First-principles data

monoclinic K2HfBr6 (potassium hexabromohafnate) [P21/c] was studied in r2SCAN+rVV10, where its hole effective mass at 11° from the c axis equals 3.9 m_0, its mh* (∥ b) equals 5.9 m_0 and its hole effective mass at 11° from the a* axis equals 6.1 m_0.